Experimentally, ZnO (wurtzite, P63mc) has an electron affinity of 4.35 eV.
Q: What does HSE06@PBE give for the (110) surface plane of cubic ZnO (F-43m) (9.8 Å film)?
A: The EA is 4.82 eV.

Q: What does GGA-PBE give for tetragonal PbMg2P2 (P-4m2)?
A: The N(E) within ~0.4 eV of EF is 0.408 states/eV per atom.

Q: What does GGA-PBEsol give for Ge2Si3 (Cm)?
A: The a-axis length is 6.777 Å, the unit cell dimension b is 3.913 Å and the unit-cell parameter c is 16.13 Å.

Q: What does r2SCAN meta-GGA give for CeNi2Ge2 (I4/mmm)?
A: The N(E) within ~0.4 eV of EF is 1.577 states/eV per atom.